First-principles data

formula	symmetry	system	method	result	expt.
Sr3Fe2O5	Immm	(010) surface, 5.7 Å film	HSE	largest atomic spin magnetic moment 3.279 μ_B	-
EuAg₃Au₂	Cmmm, no. 65	-	GGA-PBEsol	largest atomic spin magnetic moment 6.585 μ_B; mixing enthalpy with respect to P6/mmm EuAu₅ and P6/mmm EuAg₅ -18.53 meV per atom	-
FeCo	R-3m, no. 166	-	GGA-PBEsol	largest atomic spin magnetic moment 2.684 μ_B	Fe0.5Co0.5 (alloy): ordered moment = 2.9 μB (for Fe, neutron diffraction)
Ba3SnTi2O9	Cmm2	neutral Ba vacancy (site 2 of 2), 30-atom cell	r2SCAN+D3(BJ)-ATM	largest atomic spin magnetic moment 0.345 μ_B	-